Simulation summary

Within ωB97M-V/SMD//B3LYP-D4, In-P bond breaking by OH⁻(aq) in InP modeled as an In(OH)2(H2O)-PH2 cluster (etchant at 1 mol/L, no additional explicit waters, hydrolysis path) (remark: this method missed its lab check; in ωB97M-V/SMD it lies below a neighboring minimum, so is no barrier from that side; includes the metal's uptake of water; the metal may hold too few waters; with so few waters the separated reactants lie too high, so the etchant seems too reactive) is found to have a Gibbs free energy change from the isolated reactants to the second transition state (hydrogen transfer) at 25 °C of 18.7 kJ/mol.
the aqueous cleavage of the In-As bond of In(OH)2(H2O)-AsH2 (a cluster model of InAs) by water (no further explicit waters, etchant at 1 mol/L, hydrolysis) was studied in DLPNO-CCSD(T)/CBS//B3LYP-D4 plus ωB97M-V/SMD solvation (remark: this method missed its lab check; in ωB97M-V/SMD it lies below a neighboring minimum, so is no barrier from that side; includes the metal's uptake of water; the metal may hold too few waters), where its G_rel(TS2) at 25 °C (In–As bond rupture, isolated reactants = 0) equals 67.4 kJ/mol.
aqueous hydrolysis of the B-N bond in the boron nitride cluster model B(NH2)2-NHB(NH2)2 (in neat water with 3 additional explicit waters, associative route) was studied in ωB97M-V/SMD//B3LYP-D4 (remark: this method missed its lab check; in ωB97M-V/SMD it lies below a neighboring minimum, so is no barrier from that side), where its Gibbs free energy change from the isolated reactants to the second transition state (hydrogen transfer) at 25 °C equals 46.6 kJ/mol and its TS3 free energy referenced to the free reactants (H transfer, 25 °C) equals 46.4 kJ/mol.
Within r²SCAN-D4/SMD//B3LYP-D4, Si–Ge bond oxidation in SiH(OH)2-GeH3 (SiGe cluster model) by aqueous H2SO5 (3 extra explicit H2O, preassociated etchant at 1 mol/L, multistep oxidation) (remark: this method missed its lab check; in ωB97M-V/SMD it lies below a neighboring minimum, so is no barrier from that side) is found to have a Gibbs free energy change from the isolated reactants to the second transition state (hydrogen transfer) at 25 °C of 32.5 kJ/mol.